## bare Ag(111), surface Ag atom (bonded to 2 H and 9 Ag; 0.1 Å above the adsorbate-free surface's top heavy atom) beside the adsorbed product of the step H2 → H* + H* (H2 dissociates at a bond to H), coverage 0.87 per nm²
PBEsol ΔSCF on r²SCAN+rVV10 geometries results
remark: the product may have lower forms
core-level Ag 3d5/2 binding energy (from the Fermi level, calibrated to one measured line): 368.43 eV
core-level Ag 3d5/2 binding-energy shift (relative to the substrate's own line): 0.11 eV